DFT results

formula; space group; theory; energy of the trivalent state relative to the divalent state [eV per ion]; volumetric shrinkage −ΔV/V on valence change from 2+ to 3+ [%]
tetragonal EuLiN; P42/mmc; r2SCAN+U; 0.32; 8.1
orthorhombic Ga2RhEu; Cmcm; r2SCAN+U; 0.43; 9.0
rhombohedral Cu2Eu3P3; R-3m; r2SCAN+U; 0.26; 10.4
infinite-layer NiEuO2; -; r2SCAN+U; -0.41; 5.6
rhombohedral Eu2LiN; R-3m; r2SCAN+U; 0.42; 14.9
cubic IrEu2Li; Fm-3m; r2SCAN+U; 0.37; 8.2
rhombohedral YbPbS2; R-3m; r2SCAN+U; 0.76; -0.6